Calculations on the reaction CH3O3S* + H2 → MeSO3H + H* at a full inhibitor layer of methanesulfonic acid (bound by MeSO3H → CH3SO3* + ½ H2; 6.1 per nm²) on clean W(110) (1.48 nm² surface unit cell, gas-phase pressure of 10 Pa) with transition-state theory on r2SCAN+rVV10 (remark: this method missed its lab check on layers' densities and losses) yield an Ea,des of the gaseous product at 250 °C (Arrhenius) of 0.70 eV, a log10 of the prefactor of desorption of the gaseous product in s⁻¹ at 250 °C of 18.7 and a log10 of the desorption rate constant of the gaseous product in s⁻¹ at 250 °C of 11.9.

Calculations on the gas-phase reaction Al(CH3CH(CH3)O)(CH3)2 + SiH3NHSiH3 → Al(CH3CH(CH3)O)(N(SiH3)2)(CH3) + CH4 (second reactant: a molecular model of an imide bridge; surface modeled: silicon nitride) with ωB97X-D3(BJ) yield a ΔS_rxn at 298 K and 1 bar of -57.1 J/(mol K) and a ZPE correction to ΔH_rxn of 2.3 kJ mol⁻¹.

Calculations on the reaction RuO(dmbd)* → Ru(dmbd)* + O* on Ru(10-11) (dmbd: 2,3-dimethylbutadiene) with r2SCAN+rVV10//rev-vdW-DF2 (remark: this method puts whole depositions too far uphill) yield an energy change of the surface reaction, each species adsorbed on its own of -0.19 eV.

Calculations on the aqueous cleavage of the Si-Ge bond of SiH3-GeH3 (a cluster model of SiGe) by F⁻ (3 further explicit waters, etchant at 1 mol/L, associative path) with ωB97M-V/C-PCM//B3LYP-D4 (remark: this method missed its lab check) yield a Gibbs free energy change from the separated reactants to the product complex at 25 °C of -26.9 kJ mol⁻¹.